1. reaction Ni(CH3CH(CH3)NC(CH2)NCH(CH3)CH3)(iPr-amd)* → Ni(iPr-amd)* + CH3CH(CH3)NC(CH2)NCH(CH3)CH3* on Ni/Si-terminated NiSi(111), iPr-amd: N,N'-diisopropylacetamidinate: r2SCAN+rVV10//rev-vdW-DF2 (remark: this method puts whole depositions too far uphill) reaction energy relative to isolated adsorbed species, without coadsorbate interactions -1.38 eV
2. gas-phase dissociation OEt⁺ (rearranged) → HCHO⁺ + CH3, parent molecule: ethoxyl radical: ωB97M-V//ωB97X-D3(BJ) (remark: not checked against measurements) reaction energy for dissociation at 0 K 5.08 eV